Computed values

Formula; System; Method; Remark; Result
a-SiO2 with F at an areal density of 4.1 × 10¹⁴ cm⁻²; "etch step (*O)SiF3 + HF(g) + HF(g) → *OH + HF(g) + SiF4(g) (HF breaking the last Si-O back bond, with a second HF as the proton's relay; once the site has reacted with 1 HF), Si site, reactant r(Si-F) = 1.56, 1.57, 1.57 Å and r(Si-O) = 1.61 Å, rupture of the 1.61 Å bond, A_cell = 1.45 nm²"; HSE06-D3(BJ)//r2SCAN+rVV10; "one edge is a state of the slab's back; one patch of a glass that a learned potential made; one site of one small amorphous model; the surface is metastable, as it has a lower form"; lowest unoccupied eigenvalue of the reacted slab, referenced to the vacuum level, with no gas-phase products present -1.77 eV
Si(111), with one H on each top Si atom; reaction Si-H* + AlMe3 → Si-AlMe2* + CH4 (ligand exchange on a hydrogen-ended surface), 1.15 nm² cell; r2SCAN+rVV10; its k-points omit Γ, so the gap may be too wide; vacuum-aligned lowest empty level of the slab after reaction and purge of any gaseous product -3.37 eV